When F6MgMo (R-3) (bands: r2scan) is calculated with constrained RPA (on r²SCAN's bands without spin), the repulsion U in the frontier d bands by constrained RPA is 5.9 eV, the Hund's coupling J in the frontier d bands by constrained RPA is 0.39 eV, the ratio U/W of the frontier d bands by constrained RPA is 30.86 and the ratio of the cost of moving an electron between two ions to its orbitals' spread by hopping is 29.87.